Computed values

When Rb$_{2}$HTeI (space group R3m) is calculated with r2SCAN+rVV10, the rigidity modulus is 5 GPa and the E-modulus is 13 GPa.